{"formula": "Al4C5Zr2", "sg": "R-3m", "case": "Zr 3d core level, reference: zirconium, in space group 194", "xc": "r2SCAN", "binding energy relative to the Fermi level [eV]": 179.25, "chemical shift of the core level [eV]": 0.45, "core-level shift excluding final-state screening [eV]": -0.25, "core-hole screening contribution to the binding energy shift [eV]": 0.70}